Within r²SCAN, Al2Ba3Ge2 (Immm) is found to have an unscreened free-electron (Drude) plasma energy of 2.03 eV, a lowest principal unscreened plasma frequency of 0.59 eV, a lowest bulk plasmon energy of 0.63 eV, a transparency window width above the plasmon energy of 0.00 eV, an αs (opaque sample) of 59 % and a visible light transmittance of a 10 nm film of 32 %.
Within r²SCAN, PtCaBaSi3 (Fmmm) is found to have an unscreened free-electron (Drude) plasma energy of 2.94 eV, a lowest principal unscreened plasma frequency of 1.64 eV, a lowest bulk plasmon energy of 12.51 eV, an αs (opaque sample) of 56 %, a visible light transmittance of a 10 nm film of 44 % and a spectral width of the hyperbolic regime of 0.00 eV.
Within r²SCAN, YRh4B (P6/mmm) is found to have an unscreened free-electron (Drude) plasma energy of 4.46 eV, a lowest principal unscreened plasma frequency of 3.90 eV, a lowest bulk plasmon energy of 22.23 eV, a plasmonic quality factor −ε1/ε2 at 633 nm of 0.30, an αs (opaque sample) of 35 % and a visible light transmittance of a 10 nm film of 18 %.
AlZnCa4 (P4/mmm) was studied in r²SCAN, where its unscreened free-electron (Drude) plasma energy equals 4.04 eV, its lowest principal unscreened plasma frequency equals 3.98 eV, its lowest bulk plasmon energy equals 10.55 eV, its plasmonic quality factor −ε1/ε2 at 633 nm equals 1.2, its αs (opaque sample) equals 32 % and its visible light transmittance of a 10 nm film equals 54 %.
Within r²SCAN, Co2TiMg (Fm-3m) is found to have an unscreened free-electron (Drude) plasma energy of 3.19 eV, a lowest bulk plasmon energy of 15.20 eV, an αs (opaque sample) of 44 %, a visible light transmittance of a 10 nm film of 19 % and a ⟨ε2^inter⟩ (800–2500 nm) of 33.
Within r²SCAN, Ca2GeSi2 (C2/m) is found to have an unscreened free-electron (Drude) plasma energy of 2.29 eV, a lowest principal unscreened plasma frequency of 1.62 eV, a lowest bulk plasmon energy of 14.01 eV, an αs (opaque sample) of 53 %, a visible light transmittance of a 10 nm film of 36 % and a spectral width of the hyperbolic regime of 0.00 eV.
Within r²SCAN, Ga2Au5La (Immm) is found to have an unscreened free-electron (Drude) plasma energy of 4.68 eV, a lowest principal unscreened plasma frequency of 4.24 eV, a lowest bulk plasmon energy of 10.94 eV, a plasmonic quality factor −ε1/ε2 at 633 nm of 0.72, an αs (opaque sample) of 34 % and a visible light transmittance of a 10 nm film of 29 %.
Within r²SCAN+rVV10, SnIn4AgSe8 (R3m) is found to have an unscreened free-electron (Drude) plasma energy of 2.10 eV, a lowest principal unscreened plasma frequency of 1.96 eV, a lowest bulk plasmon energy of 15.48 eV, an onset of interband transitions of 0.44 eV, an αs (opaque sample) of 74 % and a visible light transmittance of a 10 nm film of 63 %.